{"formula": "Ga2Ca2O5", "sg": "Ima2, orthorhombic", "case": "H_{O} (6-fold site), 1 in 20", "xc": "optPBE-vdW", "theoretical width of the largest electronic gap close to EF [eV]": 2.685, "theoretical energy gap between occupied and unoccupied states [eV]": 0.000}
{"formula": "CaGa2SiN4", "sg": "I-42m", "case": "neutral N interstitial, 32-atom cell", "xc": "MGGAC", "theoretical width of the largest electronic gap close to EF [eV]": 1.307, "theoretical energy gap between occupied and unoccupied states [eV]": 1.307}
{"formula": "AlScO3 perovskite(100) surface", "sg": "Pnma, orthorhombic", "case": "10.4 Å film", "xc": "DFT-PBEsol", "ionization potential (IP) [eV]": 6.5}
{"formula": "V3Mo", "sg": "Cmcm", "xc": "PET-OMat-S (machine-learned potential)", "average volume per atom [Å3/atom]": 14}
{"formula": "Mg3Si2", "sg": "P4/mbm, tetragonal", "case": "V_{Mg}^{0} (4-fold site), 40-atom cell", "xc": "DFT-PBEsol", "D(E) averaged from about 0.4 eV below to about 0.4 eV above EF [states/eV per atom]": 0.277}
{"formula": "Al6ZnAg3(10-10) surface", "sg": "P-3m1, trigonal", "case": "10.2 Å film", "xc": "DFT-PBEsol", "D(E) averaged from about 0.2 eV below to about 0.2 eV above EF [states/eV per atom]": 0.359}
{"formula": "PtPdSi", "sg": "Pnma", "xc": "r2SCAN+rVV10", "D(E) averaged from about 0.4 eV below to about 0.4 eV above EF [states/eV per atom]": 0.178}
{"formula": "MgCu2Se2", "sg": "R-3m", "case": "(11-20) surface, 11.7 Å film", "xc": "DFT (r2SCAN)", "electron affinity [eV]": 4.0}